| compound | symmetry | method | remark | enthalpy of formation [eV/atom] | measured |
|---|---|---|---|---|---|
| Rb4Au2O | C2/m, #12 | mBEEF | doubtful: it includes the strain energy of another functional's geometry | -0.69 | - |
| CdHg3Se2S2 | Cmm2, #35 | PET-MAD-S 1.6 (machine-learned potential) | - | -0.37 | - |
| La4Ni3PdZn2 | Cm, #8 | MACE-MPA-0 (machine-learned potential) | - | -0.46 | - |
| Hf2TaTe6 | C2/m, #12 | r2SCAN meta-GGA | doubtful: it includes the strain energy of another functional's geometry | -0.76 | - |
| SrMoO4 | P2_1/c, #14 | r2SCAN meta-GGA | - | -2.72 | SrMoO4 (I41/a): formation enthalpy -1544 kJ/mol |
| HfIr2In | I4/mmm, #139 | r2SCAN meta-GGA | - | -0.76 | - |
| Zr4IrPt | P4/mcc | GGA-PBEsol | - | -0.73 | - |
| Zr4Ag3AuZn8 | Imm2 | SG4 | doubtful: it includes the strain energy of another functional's geometry | -0.25 | - |
| Hf4GeC2Bi | P-6m2, #187 | HSE06 hybrid DFT | doubtful: it includes the strain energy of another functional's geometry | -0.78 | - |
| Sc5Pt4Sn | P4/mmm | GGA-PBEsol | - | -1.09 | - |
| Sr2PbSn3Se9 | C2 | MACE-MPA-0 (machine-learned potential) | - | -0.68 | - |
| Ba3La2Y2O9 | R3, #146 | GGA-PBEsol | - | -3.23 | - |
| KNa2LaI6 | R3, #146 | MACE-MPA-0 (machine-learned potential) | - | -1.57 | - |
| HfZrNb2N4 | C2/m, #12 | r2SCAN+D3(BJ)+SOC | doubtful: it includes the strain energy of another functional's geometry | -1.62 | - |
| MgGeF4 | P1, #1 | r2SCAN+rVV10 | doubtful: it includes the strain energy of another functional's geometry | -3.01 | - |
| InAlTe2S | Cm, #8 | rVV10 | - | -0.47 | - |
| LaYBiTe | R3m, #160 | r2SCAN+SOC | doubtful: it includes the strain energy of another functional's geometry | -1.46 | - |
| Zr2Ti2TeSe4S3 | Pm | DFT-LDA | doubtful: it includes the strain energy of another functional's geometry | -1.36 | - |
| VW2Pd12 | I4/m, #87 | BEEF-vdW | - | -0.09 | - |
| SrPdGa | P-62m, #189 | GGA-PBEsol | - | -0.60 | - |
| AgInBi | Immm, #71 | r2SCAN+SOC | doubtful: it includes the strain energy of another functional's geometry | 0.07 | - |
| Fe6Co6NiPd | Amm2, #38 | PET-OMat-S (machine-learned potential) | - | 0.02 | - |
| YAl3N4 | Pm-3m | RPA@r2SCAN | - | -1.11 | - |
| BaMnP | P4/nmm, #129 | HSE06 hybrid DFT | doubtful: it includes the strain energy of another functional's geometry | -0.42 | - |